DFT results

gaseous SiMe3(NCO)⁺, doublet, cation of: (isocyanato)trimethylsilane
functional: ωB97X-D3(BJ)
Hirshfeld charge on the Si atom: 0.57 e
least positive Hirshfeld charge on one methyl ligand: 0.07 e
most positive Hirshfeld charge on one methyl ligand: 0.32 e
Hirshfeld charge on the isocyanato ligand: -0.03 e
Hirshfeld spin population on the Si atom: 0.14
lowest Hirshfeld spin population on one methyl ligand: 0.05

gaseous SiMe(NH2)⁺, doublet, cation of: amido(methyl)silicon
functional: ωB97X-D3(BJ)
Hirshfeld charge on the Si atom: 0.71 e
Hirshfeld charge on the methyl ligand: 0.15 e
Hirshfeld charge on the amido ligand: 0.14 e
Hirshfeld spin population on the Si atom: 0.76
Hirshfeld spin population on the methyl ligand: 0.17
Hirshfeld spin population on the amido ligand: 0.07

gaseous SiH(NHtBu)2⁻, singlet, anion of: bis(tert-butylamido)hydridosilicon
functional: ωB97X-D3(BJ)
Hirshfeld charge on the Si atom: -0.12 e
Hirshfeld charge on the lone H on the central Si: -0.15 e
Hirshfeld charge on each tert-butylamido ligand: -0.37 e

gaseous SiCl(NHMe)⁻, doublet, anion of: chloro(methylamido)silicon
functional: ωB97X-D3(BJ)
Hirshfeld charge on the Si atom: -0.27 e
Hirshfeld charge on the Cl atom: -0.41 e
Hirshfeld charge on the methylamido ligand: -0.32 e
Hirshfeld spin population on the Si atom: 0.81
Hirshfeld spin population on the Cl atom: 0.07
Hirshfeld spin population on the methylamido ligand: 0.12

gaseous SiH3(hfac), name: (hexafluoroacetylacetonato)silane
functional: ωB97X-D3(BJ)
Hirshfeld charge on the Si atom: 0.40 e
Hirshfeld charge on each lone H on the central Si: -0.07 e
Hirshfeld charge on the hexafluoroacetylacetonato ligand: -0.19 e

gaseous SiCp⁻, singlet, rearranged, anion of: (cyclopentadienyl)silicon
functional: ωB97X-D3(BJ)
remark: a ground state's spin is unsure
Hirshfeld charge on the Si atom: -0.18 e

gaseous Si(nBu)Cl2⁻, singlet, anion of: butyldichlorosilicon
functional: ωB97X-D3(BJ)
Hirshfeld charge on the Si atom: -0.07 e
Hirshfeld charge on the butyl ligand: -0.29 e
Hirshfeld charge on each Cl atom: -0.32 e

gaseous Si(NH2)4⁺, doublet, cation of: tetraaminosilane
functional: ωB97X-D3(BJ)
Hirshfeld charge on the Si atom: 0.57 e
least positive Hirshfeld charge on one amido ligand: 0.01 e
most positive Hirshfeld charge on one amido ligand: 0.20 e
Hirshfeld spin population on the Si atom: 0.02
lowest Hirshfeld spin population on one amido ligand: 0.01
highest Hirshfeld spin population on one amido ligand: 0.48

gaseous SiOCl2⁻, doublet, anion of: dichlorooxosilicon
functional: ωB97X-D3(BJ)
Hirshfeld charge on the Si atom: 0.14 e
Hirshfeld charge on the O atom: -0.57 e
Hirshfeld charge on each Cl atom: -0.28 e
Hirshfeld spin population on the Si atom: 0.62
Hirshfeld spin population on the O atom: 0.16
Hirshfeld spin population on each Cl atom: 0.11

gaseous SiMe2(NH2)⁻, singlet, anion of: amidodimethylsilicon
functional: ωB97X-D3(BJ)
Hirshfeld charge on the Si atom: -0.16 e
least positive Hirshfeld charge on one methyl ligand: -0.30 e
most positive Hirshfeld charge on one methyl ligand: -0.28 e
Hirshfeld charge on the amido ligand: -0.27 e

gaseous SiMe2(OMe), name: methoxodimethylsilicon
functional: ωB97X-D3(BJ)
Hirshfeld charge on the Si atom: 0.31 e
least positive Hirshfeld charge on one methyl ligand: -0.09 e
most positive Hirshfeld charge on one methyl ligand: -0.07 e
Hirshfeld charge on the methoxo ligand: -0.15 e
Hirshfeld spin population on the Si atom: 0.72
lowest Hirshfeld spin population on one methyl ligand: 0.08

gaseous SiF(NMe2)2⁻, singlet, anion of: bis(dimethylamido)fluorosilicon
functional: ωB97X-D3(BJ)
Hirshfeld charge on the Si atom: -0.01 e
Hirshfeld charge on the F atom: -0.29 e
least positive Hirshfeld charge on one dimethylamido ligand: -0.36 e
most positive Hirshfeld charge on one dimethylamido ligand: -0.34 e

gaseous SiH2⁺, doublet, cation of: silylene
functional: ωB97X-D3(BJ)
Hirshfeld charge on the Si atom: 0.91 e
Hirshfeld charge on each H atom: 0.04 e
Hirshfeld spin population on the Si atom: 0.82
Hirshfeld spin population on each H atom: 0.09

gaseous SiFClBrI⁻, doublet, anion of: bromochlorofluoroiodosilane
functional: ωB97X-D3(BJ)
Hirshfeld charge on the Si atom: 0.17 e
Hirshfeld charge on the F atom: -0.24 e
Hirshfeld charge on the Cl atom: -0.23 e
Hirshfeld charge on the Br atom: -0.33 e
Hirshfeld charge on the I atom: -0.38 e
Hirshfeld spin population on the Si atom: 0.43